First-principles data

| crystal | space group | theory | remark | result |
|---|---|---|---|---|
| ordered AlAs<sub>0.625</sub>Sb<sub>0.375</sub> | No. 160 | PBEsol | doubtful | m<sub>e</sub>* 0.11 m₀ |
| Cs<sub>2</sub>SrH<sub>4</sub> | No. 139 | HSE06 | without LO-TO splitting | top zone-centre optical mode 1053 cm^-1 |
| ordered AlP<sub>0.4</sub>As<sub>0.6</sub> | No. 119 | PBE0 | - | computed E<sub>g</sub> (direct) 2.900 eV |
| AgIrCuAl<sub>3</sub> | No. 10 | PBEsol | - | room-temperature resistivity 15.1 μΩ-cm |